Simulation summary

With DFT-r2SCAN, we obtain for Pd on In's site in InAl3P4 (P-43m) (an ordered alloy) (remark: the spin is unsure) a unpaired electrons (charge +2) of 1, a unpaired electrons (charge -2) of 1, a local moment on the Pd atom (charge +2, in its PAW sphere) of 0.23 μB and a local moment on the Pd atom (charge -2, in its PAW sphere) of 0.37 μB. Calculations on the reaction Si-H* + InMe3 → Si-InMe2* + CH4 (ligand exchange on a hydrogen-ended surface) on hydrogen-terminated Si(110) surface with one H atom bonded to each topmost Si (simulation cell of area 1.25 nm²) with r²SCAN+rVV10 (remark: its k-points omit Γ, so the gap may be too wide) yield a highest occupied level of the slab (before the step, relative to vacuum) of -5.31 eV, a lowest unoccupied level of the slab (before the step, relative to vacuum) of -3.23 eV and a highest occupied level of the slab (after the step, with any gaseous product gone, relative to vacuum) of -5.16 eV. Calculations on an O atom (bonded to 4 Zn; 3.11 Å from the defect) at an O vacancy (charge +2; the missing O was bonded to 4 Zn; nearest metals Zn at 2.0 Å, Zn at 2.2 Å, Zn at 2.6 Å, Zn at 2.9 Å and Zn at 3.3 Å) in Ga-Zn-O in the amorphous phase (Ga:Zn at. ratio 1:5) with LAK on r²SCAN geometries (remark: such values missed their lab check; a learned potential made the glass) yield a quadrupole coupling C_Q of ¹⁷O of -2.35 MHz. Calculations on Pd_Si in Si₂CN₄ (Aea2) with DD-RSH-CAM (remark: a charge may not be stable; the carriers may be the host's own) yield a lowest stable charge of -4 e. With DFT-r2SCAN, we obtain for one added atom of sodium in Ti₂AlC (P6₃/mmc) (kick-out configuration on an Al site) (remark: a structure wasn't relaxed in its final electronic state) a magnetic moment of Na of 0.11 μB, a relaxation volume of 19.1 Å³, a shortest Na-Ti distance of 2.90 Å and a shortest Na-Al distance of 3.06 Å. Calculations on the (B_Ga–Sc_Ga) defect complex in GaN (charge +1, Cs symmetry, local vibrational mode: the 8th highest of 8, in a phonon gap) with DFT-r2SCAN (remark: its lab check passed, but had no case like this) yield a harmonic wavenumber of 424 cm-1 and a harmonic wavenumber (¹⁰B in place of ¹¹B at the defect's B) of 428 cm-1. With transition-state theory with Eckart tunneling on ωB97M-V//ωB97X-D3(BJ), we obtain for the gas-phase abstraction Nb((CH3)3CN)(N(CH3)2)3 + CH3 → Nb(CH3C(CH2)(CH3)N)(N(CH3)2)3 + CH4 (remark: not checked against measurements) a log10 of the rate constant in cm³ molecule⁻¹ s⁻¹ (100 °C, high-pressure limit) of -19.4, a log10 of the rate constant in cm³ molecule⁻¹ s⁻¹ (200 °C, high-pressure limit) of -18.2, a log10 of the rate constant in cm³ molecule⁻¹ s⁻¹ (300 °C, high-pressure limit) of -17.3 and a log10 of the rate constant in cm³ molecule⁻¹ s⁻¹ (400 °C, high-pressure limit) of -16.6. Calculations on dissolved K in RuAl (Pm-3m) (rich limits set by the pure elements or spontaneous vacancies, ignoring other compounds) with optB86b-vdW on r²SCAN geometries (remark: the same calculation in r2SCAN missed its lab check; this route is in doubt) yield an equilibrium activation energy of diffusion by Al vacancies, from its most stable site (Ru-rich) of 5.31 eV and an equilibrium activation energy of diffusion by Al vacancies, from its most stable site (Al-rich) of 9.09 eV.